Calculated properties

Calculations on rhombohedral CoNi (R-3m, rhombohedral) with RPA@PBEsol (remark: doubtful: it includes the strain energy of another functional's geometry) yield an energy relative to the P4/nmm structure of 7.01 meV/atom.
Calculations on cubic PbO (plumbous oxide) (F-43m, cubic) with hybrid DFT (HSE06) (remark: doubtful: it includes the strain energy of another functional's geometry) yield an energy relative to the P4/nmm structure of 300.6 meV/atom.
Calculations on ZrS (P63mc) with MS0 yield an energy relative to the P4/nmm structure of 367.9 meV/atom.